Simulation summary

1. Rh6PtGa (space group No. 12), neutral Ga-on-Pt antisite (GaPt), 32-site supercell: r2SCAN meta-GGA avg. 1NN radial relaxation around the defect (+ outward, − inward) -0.020 Å, maximum atomic displacement in the host lattice 0.031 Å
2. spinel MnFe2O4 (space group Fd-3m), Pt substituting for Fe, 1 in 8: r2SCAN meta-GGA cell length a 8.601 Å, mean dopant-site bond length (CN = 6) 2.033 Å, relative variation of the volume per atom 0.984 %
3. Ba2Cu4GeSb3 (space group No. 115), neutral Cu monovacancy (VCu) (site 3 of 3), relative to the pure elements, supercell of 30 atoms: HSE06 hybrid DFT (remark: doubtful: it includes the strain energy of another functional's geometry) E_f 0.8 eV
4. SrPb2Zr3F18 (space group No. 71): HSE06 hybrid DFT (remark: doubtful: it includes the strain energy of another functional's geometry) mixing energy relative to SrZrF6 and PbZrF6 in the Fm-3m structure 0.153 meV per atom
5. NiAu2In, slab model of the (100) surface, approximately 8 Å in thickness, {110}-oriented with respect to the parent tetragonal axes: HSE06 hybrid DFT (remark: doubtful) average DOS within approximately ±0.2 eV of the Fermi level 0.329 states/eV per atom
6. Zr3FeCu (space group C2/m), (100) surface, 7.8 Å film: r2SCAN meta-GGA specific surface energy 1.8 J m-2
7. TaIr2Co (space group No. 40): HSE06 hybrid DFT theoretical VBM–CBM gap 0.0 eV
8. IrAl3 (space group No. 194): DFT (PBEsol) average DOS within approximately ±0.4 eV of the Fermi level 0.229 states/eV per atom
9. La4GaSn3 (space group No. 25): r2SCAN meta-GGA average DOS within approximately ±0.4 eV of the Fermi level 0.777 states/eV per atom
10. TaRuCoZn (space group F-43m): HSE06 hybrid DFT (remark: doubtful) theoretical VBM–CBM gap 0.2 eV
11. Rb3AuSn4 (space group No. 59), (100) surface, film 14.1 angstroms in thickness: DFT (PBEsol) theoretical minimum direct band gap 0.534 eV
12. InGa4NAs4 (space group No. 160): PET-MAD-S 1.6 (machine-learned potential) E_form -0.3 eV/atom
13. ScGa2AlN4 (space group Cmmm), Ge substituting for Ga, 1 in 8: DFT (PBEsol) ΔE_sub 1.1 eV
14. A15 Mo3Ge, substitutional Bi impurity at the Mo site (BiMo), 1-in-24 replacement: HISS average DOS within approximately ±0.4 eV of the Fermi level 0.412 states/eV per atom
15. Ca2Au4Ga3Sn (space group C222), Zn substituting for Au (site 3 of 3), 1 in 12: r2SCAN meta-GGA average DOS within approximately ±0.4 eV of the Fermi level 0.377 states/eV per atom
16. In2GaAl2As5 (space group No. 5), (100) surface, film 4.6 angstroms in thickness: HSE06 hybrid DFT CBM depth below vacuum 4.9 eV
17. LaY3As4 (space group No. 65), neutral As monovacancy (VAs) (next to 2 La and 4 Y), relative to the pure elements, supercell of 48 atoms: DFT (PBEsol) E_f 3.1 eV
18. SrNi2Zn3 (space group No. 191), substitutional Pt impurity at the Ni site (PtNi), 1-in-12 replacement: DFT-LDA average DOS within approximately ±0.4 eV of the Fermi level 0.496 states/eV per atom
19. NbIr (space group P4/mmm), Ag substituting for Nb, 1 in 16: DFT (PBEsol) average DOS within approximately ±0.4 eV of the Fermi level 0.815 states/eV per atom
20. HfZr2NbN4 (space group No. 123): HSE03 average DOS within approximately ±0.2 eV of the Fermi level 0.318 states/eV per atom
21. lacunar spinel V4GeSe8, (001) surface, film 10.0 angstroms in thickness: PBEsol+DMFT largest local d moment surviving at long times in the paramagnet 1.102 Bohr magnetons, largest equal-time local magnetic moment of any d shell 2.087 Bohr magnetons, effective mass enhancement 2.333
22. Al4N2PAs (space group No. 156), (11-20) surface, film 7.0 angstroms in thickness: HLE17 ionization energy 6.3 eV
23. V5Cr4Ni (space group No. 123), (110) surface, film 6.1 angstroms in thickness: BLYP vacuum work function 4.0 eV
24. Lu2Pt (space group No. 62), (010) surface, film 6.9 angstroms in thickness: r2SCAN meta-GGA vacuum work function 3.4 eV